Q: What does DFT-r2SCAN give for the (10-10) facet of Ta5Si3B (P63/mcm, #193)?
A: The surface energy is 2.39 J/m².

Task: estimate the r²SCAN+rVV10 result for Sr4Ta2O9 (P-3c1).
Answer: elongation of the equilibrium shape 1, flatness of the equilibrium shape 1.31, share of the equilibrium shape on its main form of face 42 %, mean surface energy of the equilibrium shape 0.99 J/m² and formation energy of a 5 nm particle -3.156 eV per atom